formula  case  theory  remark  molecular areal density of lowest energy per molecule (candidates 3.2, 3.74 and 4.48) [molecules/nm²]
bare TiN(100)  ordered monolayer of the alkyne C20H38 (R-C≡CH → RCC* + ½ H2, R = octadecyl)  BEEF-vdW on rev-vdW-DF2 geometries  this kind of calculation missed its lab check  4.48